DFT results

[DFT (LDA)] MoW3Te2Se6 in Pm (remark: doubtful: it includes the strain energy of another functional's geometry): W3MoTe8–W3MoSe8 mixing energy (Pm endmembers as reference) = -4.810 meV per atom